Simulation summary

formula & symmetry & observed & method & result \\
\hline
Cu$_2$GaSiSr & Imm2 & - & r²SCAN & modulus of rigidity (G) 42.5 GPa; tensile modulus 108 GPa; Poisson coefficient 0.27; volumetric mass density 5.74 g/cm³; modulus of hydrostatic compression 78.8 GPa; universal anisotropy factor A$_U$ 0.41 \\
FeLiP & P4/nmm & - & r²SCAN & C$_{11}$ 123 GPa; C$_{12}$ 10.6 GPa; C$_{13}$ 24.2 GPa; C$_{33}$ 103 GPa; C$_{44}$ 33.0 GPa; C$_{66}$ 67.6 GPa \\
Au5Zn2 & Ibam & - & r²SCAN & real permittivity ε′ at 633 nm -15; ε$_2$ at 633 nm 12 \\
AlAuTe$_2$ & Cc & - & r2SCAN+rVV10 shifted to the HSE06 gap & calculated excess of the optical onset over the energy gap 0.74 eV; direct absorption edge (α = 10 μm⁻¹) 2.78 eV; direct-transition absorption coefficient α(589 nm) 0.22 per μm; ideal solar conversion efficiency of a 0.5 micron thick PV cell without phonon-assisted absorption 11.7 % \\
CHfTi & C2/m & - & r²SCAN & imaginary part of the interband dielectric function at 3 eV 9.6; imaginary part of the interband dielectric function at 5 eV 9.6 \\
BBiO$_4$Sr & P2$_1$/c & - & r²SCAN & electron effective mass m$_n$* (density of states) 1.1 m_e; effective density of states in the conduction band at 300 K 3e+19 cm^-3; gap to the next-higher conduction band 0.18 eV; effective mass (holes) 2.3 m_e; hole DOS mass m$_{dh}$ 6.4 m_e; N$_V$ (300 K) 4e+20 cm^-3 \\
Ca7Ga3N2 & Cmmm & - & r²SCAN & Ca–N nearest-neighbor distance 2.31 Å; distance between nearest gallium atoms 2.90 Å; Ca–Ga nearest-neighbor distance 3.16 Å \\
EuInPd & Pnma & - & r²SCAN & DOS at E$_F$ 0.80 per eV per atom \\
Ac$_3$S$_8$ScTl$_4$ & R$\bar{3}$m & - & r2SCAN+rVV10 & average QTAIM charge of Tl 0.59 e; average QTAIM charge of Sc 1.90 e; average QTAIM charge of Ac 2.04 e; average QTAIM charge of S -1.30 e \\
K$_2$O$_4$RbTc & I$\bar{4}$2m & - & r²SCAN & principal EFG component V$_{zz}$ at the O site 6.51 ×10²¹ V/m²; η$_Q$(O) 0.47; magnitude of C$_Q$(O) 4.03 MHz; highest NQR transition frequency for O 1.16 MHz \\
CoMn$_2$O$_6$ & C2/m & - & r2SCAN+U+rVV10 & compression modulus 76 GPa \\
Na$_2$PuSe$_6$Zr$_2$ & C2/m & - & r2SCAN+rVV10 & Pu spin moment magnitude (with SOC) 4.70 Bohr magnetons; Zr spin moment magnitude (with SOC) 0.22 Bohr magnetons \\
As$_2$MgO$_7$V & P2$_1$/c & - & HSE & calculated energy gap 3.62 eV \\
InLa$_2$Pd$_2$ & P4/mbm & - & r²SCAN & ΔE$_f$ -0.90 eV/atom \\
schafarzikite-type NiO$_4$Sb$_2$ & - & - & r2SCAN+U & electron eff. mass (ab plane) 3.1 m_e; electron m* (∥ c) 0.40 m_e \\
C$_{13}$H$_{12}$N$_2$O & P$\bar{1}$ & - & r2SCAN+rVV10 & valence-band separation E$_{v1}$ − E$_{v2}$ 0.01 eV \\
ordered Hf$_{0.5}$Ti$_{0.5}$FeIrGa & P$\bar{4}$m2 & - & r²SCAN & cell volume per atom 13.9 Å³/atom \\
F$_5$NaSn & C2/c & - & r²SCAN & ΔE$_f$ -2.83 eV/atom \\
GaMnNiRh & F$\bar{4}$3m & - & r²SCAN & net spin moment 1.24 Bohr magnetons per atom \\
Ce$_3$K$_3$PuS$_8$ & R$\bar{3}$m & - & r2SCAN+rVV10 & PDOS(E$_F$) of cerium 5d orbitals per eV per atom of Ce 0.027; PDOS(E$_F$) of cerium 4f orbitals per eV per atom of Ce 3.72; PDOS(E$_F$) of plutonium 6d orbitals per eV per atom of Pu 0.008; PDOS(E$_F$) of plutonium 5f orbitals per eV per atom of Pu 3.52; PDOS(E$_F$) of sulfur 3p orbitals per eV per atom of S 0.030 \\
Ca2AgF6 & P42/mnm & - & r²SCAN & principal EFG component V$_{zz}$ at the Ag site 26.0 ×10²¹ V/m²; η$_Q$(Ag) 0.26; principal EFG component V$_{zz}$ at the Ca site 3.21 ×10²¹ V/m²; η$_Q$(Ca) 0.58; magnitude of C$_Q$(Ca) 3.17 MHz; highest NQR transition frequency for Ca 0.655 MHz \\
H$_6$Na$_2$O$_6$Pb & R$\bar{3}$ & H6Na2O6Pb (phase not stated): density 3.943 g/cm³ & r2SCAN+rVV10 & E$_{hull}$ 0.0 meV atom⁻¹; cohesive energy 3.70 eV/atom; volumetric mass density 4.11 g/cm³; SOC-corrected formation energy -1.253 eV/atom \\
ordered Rb$_{1.5}$Li$_{0.5}$PuS$_3$ & C2/m & - & r2SCAN+rVV10 & conduction-band effective mass along a 6.0 m_e; effective electron mass in the b direction 37 m_e \\
SrIr & Cmcm & - & r²SCAN & DOS at E$_F$ 0.44 per eV per atom \\